DFT results

Q: What does ωB97X-D3(BJ) give for the transition state of the gas-phase silylation Pt(acac)2 + SiH2Cl2 → Pt(SiHCl2)(acac) + Hacac (singlet path, step 2 of 2; Hacac: acetylacetone (enol), acac: acetylacetonate)?
A: The H-O distance (bond that the reaction forms) is 1.88 Å and the H-O Mayer bond order (bond that the reaction forms) is 0.05.

Q: What does DFT (r2SCAN) give for a Ga atom (bonded to 4 O; 3.74 Å from the defect) at an O vacancy (charge +2; the missing O was bonded to 2 Ga and 1 Zn; nearest metals Ga at 1.9 Å, Zn at 2.1 Å, Ga at 2.6 Å, Ga at 3.2 Å and Zn at 3.3 Å) in amorphous indium gallium zinc oxide with an atomic ratio of In:Ga:Zn = 1:3:2 (remark: not checked against measurements; a learned potential made the glass; without the cell's charged background, about 0.2 eV higher per unit of positive charge; with the core hole its sign may differ)?
A: The initial-state Ga 1s binding-energy shift (relative to its element's mean in the defect-free film) is 0.46 eV and the initial-state Ga 1s binding-energy shift (relative to the same atom without the defect) is 0.37 eV.

Q: What does PW6B95-D3(BJ)//ωB97X-D3(BJ) give for the gas-phase oxidative addition Rh(C2H4)(acac) + HBr -> RhH(C2H4)(acac)Br (acac = acetylacetonate) (acac: acetylacetonate) (remark: the same calculation in ωB97M-V missed its lab check on transition metals' reaction enthalpies)?
A: The reaction enthalpy at 298 K is -131.5 kJ/mol.

Task: estimate the DFT (r2SCAN) result for substitutional platinum in cubic diamond (carbon) (charge +2) (remark: such values missed their lab check; one k-point can split like atoms by about 0.3 eV).
Answer: initial-state C 1s binding-energy shift from the perfect crystal (mean over 4 atoms 1.9 Å from the defect's centre) 2.26 eV and initial-state C 1s binding-energy shift from the perfect crystal (mean over 11 atoms 2.6 Å from the defect's centre) 1.80 eV

Q: What does hybrid DFT (HSE06) give for Mg on Hf's site next to interstitial H in HfO2 [Pca21] (charge 0, spin 1/2, about C1 symmetry, nucleus: O with 3 Hf at 2.05 to 2.15 Å, 2.76 Å from the atom with the most spin) (remark: this charge is never the stable one; the electron may be partly the host's own)?
A: The net p spin on the atom (in its PAW sphere) is 0.022 electrons.

Q: What does hybrid DFT (HSE06) give for lanthanum and tungsten co-doped Hf0.5Zr0.5O2, monoclinic P21/c polymorph, 6.25% and 3.12% of cation sites respectively (stress-free, one quasi-random Zr15Hf14La2WO64 cell) (remark: not checked against measurements)?
A: The shortest edge of the pseudocubic cell is 5.179 Å, the middle edge of the pseudocubic cell is 5.203 Å and the longest edge of the pseudocubic cell is 5.367 Å.

Task: estimate the harmonic transition-state theory on rev-vdW-DF2 result for the reaction HCOOH* → COOH* + H* on Mo(110) precovered with 4.5 N(CH3)2 per nm² (1.12 nm² cell) (remark: this method missed its lab check on clean surfaces' barriers; the layer rearranges into a higher form than its reference, and a lower one may exist; any barrier to entering the layer is left out).
Answer: log10 of the reaction probability per collision from the gas (300 °C, if the layer doesn't block it) 0.0

Task: estimate the HSE06 on r²SCAN geometries result for an excess Cr atom in non-crystalline Si3N4 (charge 0, mean over cells' lowest sites) (remark: not checked against measurements; a learned potential made the glass; the guest binds to a flaw of the glass in some cells; the glass settled further in some cells).
Answer: solution energy (against a free Cr atom) -2.77 eV

Task: estimate the r²SCAN+rVV10 result for a surface Ge atom (bonded to 3 Ge, and to N of the adsorbate; 0.4 Å below the adsorbate-free surface's top heavy atom) beside the adsorbed product of the step ZrCp(NMe2)3 → Zr(C5H5)(NMe2)2* + NMe2* on bare Ge(100) slab with p(2×2) dimer buckling (coverage 0.78 per nm²) (remark: the product may have lower forms).
Answer: shortest bond length Ge-Ge 2.46 Å, longest bond length Ge-Ge 2.54 Å and bond length Ge-N (to the adsorbate) 1.88 Å

Task: estimate the DFT (r2SCAN) result for Na at the Σ5 symmetric tilt grain boundary on the (310) plane with [001] tilt axis in fcc Cu (substituting for Cu 1.1 Å from the boundary plane, one solute atom per 0.81 nm²) (remark: this method missed its lab check).
Answer: segregation energy from a substitutional site in bulk Cu (negative if bound) -0.40 eV

Task: estimate the ωB97M-V//ωB97X-D3(BJ) result for the protonolysis reaction TaClF4(g) + HCl(g) → TaCl2F3(g) + HF(g) (remark: this method missed its lab check on transition metals' reaction enthalpies).
Answer: reaction enthalpy at 298 K 33.8 kJ/mol, Gibbs energy of reaction at 100 °C and 1 bar 35.0 kJ/mol, Gibbs energy of reaction at 200 °C and 1 bar 35.4 kJ/mol, Gibbs energy of reaction at 300 °C and 1 bar 35.7 kJ/mol and Gibbs energy of reaction at 400 °C and 1 bar 36.1 kJ/mol

Q: What does PBEsol on HSE06 geometries give for the complex formed by a lithium-on-gallium substitution and a hydrogen interstitial in monoclinic gallium oxide (charge +1, spin 1, on the Ga site with 4 O at a mean 1.84 Å, about Cs symmetry, nucleus: H with 1 O at 0.97 Å, part of the defect, 3.39 Å from the atom with the most spin)?
A: The isotropic ¹H hyperfine coupling a is -0.33 MHz, the axial ¹H hyperfine coupling b (A∥ = a + 2b) is 0.91 MHz and the net spin on the atom (in its Voronoi cell) is 0.000 electrons.

Q: What does rev-vdW-DF2 give for the band of the bend of OH bonded to Si (mixed with the antisymmetric Si-O stretch of OH bonded to Si; the 3rd highest in wavenumber of 3 such; one mode per cell) at the reacting site after the step (O)2Hf(NEtMe)2* + H2O → (O)2Hf(NEtMe)(OH)* + HNEtMe (earlier: Hf(NEtMe)4 binds at O-H and loses NEtMe as HNEtMe, then the grafted group loses NEtMe as HNEtMe to another O-H) on amorphous SiO2 surface with 4.1 OH groups per nm² (1.5 nm² cell) (remark: not checked against measurements; one small patch, and a learned potential made the glass; the product may have lower forms)?
A: The infrared intensity (per cell, field normal to the surface) is 0.7 km/mol.

Q: What does DD-r²SCAN give for a rhodium-on-titanium substitution in tetragonal strontium titanate (net spin 2 μB at charge +1 and 1 μB at charge 0) (remark: depends on the cell's size; may include a distortion of the host itself; such barriers missed their lab check, and real ones can be far lower)?
A: The Marcus capture barrier (electron capture at charge +1) is 0.86 eV and the Marcus capture barrier (hole capture at charge 0) is 0.03 eV.

Q: What does r²SCAN ΔSCF on r²SCAN+rVV10 geometries give for a surface In atom (bonded to 5 O; 1.5 Å below the adsorbate-free surface's top heavy atom) beside reacted Hf(NEtMe)4 (turned into C12H33HfN4 (with H from the slab, on O)) on hydroxylated (111) surface of bixbyite-type In2O3 with a bridging OH coverage of 3.4 nm⁻² (coverage 0.56 per nm²) (remark: its lab check passed, but had no case like this; other products may be lower; less sure, as electrons probably drifted into a level that the hole pulls down)?
A: The core-level In 3d5/2 binding-energy shift (relative to the substrate's own line) is 0.44 eV and the final-state (screening) part of the In 3d5/2 shift (relative to the substrate's own line) is -0.05 eV.

Q: What does LC-ωPBE-D3(BJ)/SMD//B3LYP-D4 give for the aqueous cleavage of the Si-O bond of Si(OH)2-O in the ring Si(OH)2O(SiH2O)4 (a cluster model of SiO2) by HF2⁻ with NH4⁺ (3 further explicit waters, etchant at 1 mol/L, its parts already together, associative path) (remark: this method missed its lab check; the change with temperature is unreliable)?
A: The log10 of the Eyring rate per bond in s⁻¹ (80 °C, 1 mol/L of preassociated etchant) is 4.2.

Task: estimate the r²SCAN+rVV10 result for layered hexagonal (held flat) AlN with Mg on 16.7% of the cation sites and Si on 16.7% of the cation sites (clamped to the wurtzite phase's (0001) plane at +2% biaxial strain, one quasi-random Al32Mg8Si8N48 cell).
Answer: effective coordination number of Al 3.9, mean bond length of Al 1.874 Å, effective coordination number of Mg 4.4, mean bond length of Mg 2.005 Å, effective coordination number of Si 3.6 and mean bond length of Si 1.757 Å

Task: estimate the LAK on r²SCAN geometries result for a Ga atom (bonded to 4 O; 3.65 Å from the defect) at an O vacancy (charge 0; the missing O was bonded to 2 Ga and 1 Zn; nearest metals Ga at 1.5 Å, Zn at 1.8 Å, In at 2.5 Å, Ga at 3.0 Å and Zn at 3.2 Å) in amorphous indium gallium zinc oxide with an atomic ratio of In:Ga:Zn = 2:3:1 (remark: such values missed their lab check; a learned potential made the glass).
Answer: quadrupole coupling C_Q of ⁷¹Ga -11.4 MHz

Task: estimate the LAK on r²SCAN geometries result for a Zn atom (bonded to 4 O; 3.61 Å from the defect) at an O vacancy holding one H (charge -1; as H on metal; the missing O was bonded to 2 Ga and 2 Zn; nearest metals Zn at 1.3 Å, Ga at 1.9 Å, Ga at 2.4 Å, Zn at 2.5 Å and Zn at 2.9 Å) in amorphous indium gallium zinc oxide with an atomic ratio of In:Ga:Zn = 1:1:4 (remark: such values missed their lab check; a learned potential made the glass; metals trap two of the electrons, and in HSE06 such forms are almost never as stable as charge +1).
Answer: quadrupole coupling C_Q of ⁶⁷Zn 13.2 MHz

Task: estimate the optB88-vdW//rev-vdW-DF2 result for the reaction MoOBr* → MoBr* + O* on Si-terminated Mo5Si3(110) (remark: the same calculation in rev-vdW-DF2 missed its lab check; the saddle has no imaginary mode on a rigid slab).
Answer: activation barrier from the adsorbed reactant 0.34 eV

Q: What does HISS give for an arsenic-on-oxygen substitution in sapphire (alumina) (net spin 1 μB at charge +2 and 0 μB at charge +1) (remark: one charge is never the lowest (negative U); such values missed their lab check)?
A: The emission width at 0 K (electron capture at charge +2) is 0.72 eV and the emission width at 0 K (hole capture at charge +1) is 0.66 eV.

Q: What does r²SCAN on r²SCAN+rVV10 geometries give for a free-standing (001) slab of monoclinic (P21/c) ZrO2 with 6 cation layers (2×1 cell, bare, doped with 2 Sc for Zr and 1 O vacancy per 54 Å² cell, dopants in the middle layers) (remark: not checked against measurements; the doped film is only metastable; includes a rearrangement of a face)?
A: The solution energy (taking up bixbyite Sc2O3 and giving off monoclinic ZrO2) is 0.655 eV per Sc and the magnitude of the change on doping in the vacuum-level step is 0.25 eV.

Task: estimate the RPBE on rescaled r²SCAN geometries result for cleavage along a (111) plane doped with Zr at Rh sites in rhodium [Fm-3m] (4.0 Zr per nm² or 1 per 4 primitive cells of the plane, neutral cell, cut between atomic planes 2.19 Å apart) (remark: not checked against measurements; may be of another magnetic state).
Answer: change in the rigid work of separation per Zr atom (from the pure crystal's) 0.09 eV, peak traction (in rigid separation, estimated at r2SCAN's peak opening) 28.1 GPa and relative change in the peak traction (from the pure crystal's, estimated at r2SCAN's peak opening) -5.6 %

Task: estimate the DFT (r2SCAN) result for an In atom (bonded to 6 O; 3.01 Å from the defect) at an O vacancy with one H 2.3 Å away (charge -1; as H on metal; the missing O was bonded to 4 In; the metals nearest to the vacant site are Ga at 1.6 Å, In at 2.2 Å, In at 2.3 Å, In at 2.6 Å and In at 3.7 Å) in amorphous In-Ga oxide (In:Ga = 3:1) (remark: such values missed their lab check, which had only other elements; a learned potential made the glass; it may ionize in a larger cell; metals trap two of the electrons, and in HSE06 such forms are almost never as stable as charge +1).
Answer: quadrupole coupling C_Q of ¹¹⁵In 220 MHz and field-gradient asymmetry η 0.38

Q: What does RPBE on r²SCAN+rVV10 geometries give for a shorted capacitor of wurtzite Al0.67Sc0.33N (0001) between W(110) electrodes (8 cation planes thick, ordered alloy with zigzag chains of the rarer cation, bcc W strained to fit the film, abrupt single-domain model, with 1 N added for each outermost cation at its top interface, polarized away from the top interface) (remark: the same calculation in HSE06 missed its lab check; an electrode reconstructed)?
A: The electron barrier (interface that the polarization points away from) is 2.15 eV, the electron barrier (interface that the polarization points toward) is 1.16 eV, the hole barrier (interface that the polarization points away from) is 0.52 eV and the hole barrier (interface that the polarization points toward) is 1.51 eV.

Q: What does r²SCAN+rVV10 give for the etch step CH3F(g) → CH3 (on 3 Ta) + F (on 3 Ta) (CH3F breaking its C-F bond) on (110)-oriented tantalum with a clean surface (1.23 nm² cell)?
A: The zero-point correction to the activation barrier (from the adsorbed state) is -0.10 eV, the zero-point correction to the transition-state energy (relative to the separated reactants) is -0.06 eV, the zero-point correction to the adsorption energy before reaction is 0.04 eV and the zero-point correction to the reaction energy (from the separated reactants to the product) is -0.10 eV.

Q: What does optB88-vdW//rev-vdW-DF2 give for the reaction Al(EtCp)(CH3)2* → Al(EtCp)(CH3)* + CH3* on Al-terminated NiAl(100) (remark: the same calculation in rev-vdW-DF2 missed its lab check)?
A: The energy of the transition state relative to the gas-phase reactant is -2.47 eV.

Q: What does HSE06 ΔSCF give for a Si atom (bonded to 1 H at 1.49 Å, 2 O at 1.63 Å and 1 Ge at 2.46 Å; bonded to the added H; 0.5 Å into the amorphous SiO2 from the Si0.75Ge0.25/SiO2 interface at the channel's upper face) at interstitial H (charge 0; spin moment 1 μB; 1.4 Å into the amorphous SiO2 from the Si0.75Ge0.25/SiO2 interface at the channel's upper face) in a stack of HfO2/SiO2 on strained Si0.75Ge0.25(001) with the in-plane lattice constant of Si (remark: atoms' shifts narrowly missed their lab check; one small model of the interface; the alloy is an ordered stand-in; the mean of any spin-split line; the frozen core made Si's shifts 12% too large in test molecules; includes this model's interface dipole)?
A: The core-level Si 2p binding-energy shift (relative to the mean line inside the Si0.75Ge0.25 without the defect) is 2.11 eV.

Task: estimate the ωB97M-V//ωB97X-D3(BJ) result for the oxidative addition Pt(CH3)2(CO)2(g) + GeH4(g) → PtH(GeH3)(CH3)2(CO)2(g).
Answer: Eckart tunneling factor at the highest transition state (100 °C) 1, Eckart tunneling factor at the highest transition state (200 °C) 1, Eckart tunneling factor at the highest transition state (300 °C) 1 and Eckart tunneling factor at the highest transition state (400 °C) 1

Task: estimate the r²SCAN on HSE06 geometries result for Ir on Si's site in β-Si3N4 [P63/m] (charge -1, spin 1, about Cs symmetry, nucleus: Si with 4 N at 1.66 to 1.73 Å, 3.17 Å from the atom with the most spin) (remark: the ground state is unsure; the isotropic part lacks core polarization).
Answer: isotropic ²⁹Si hyperfine coupling a -2.65 MHz and axial ²⁹Si hyperfine coupling b (A∥ = a + 2b) 0.69 MHz

Q: What does HSE06-D3(BJ) on r²SCAN+rVV10 geometries give for a parallel two-layer stack with ZrSe2 (AbC) below and MgBr2 (BcA) above (sites lettered from the bottom, anions in capitals, strained to a common lattice) (remark: not checked against measurements; sensitive to the layer spacing, which this method didn't relax)?
A: The energy relative to AbC AbC stacking is 15.70 meV per unit cell.

Task: estimate the RPBE//r²SCAN+rVV10 result for the reaction O(g) → O(surface) on O-adsorbed Ag(100) (θ = 18.1 O/nm², initially adsorbate-free surface) (1.33 nm² cell) (remark: r2SCAN+rVV10 missed its lab check; a rebuilt layer, which a real surface needn't reach; the slab may be too thin).
Answer: mean reaction energy (from zero up to this coverage) -2.92 eV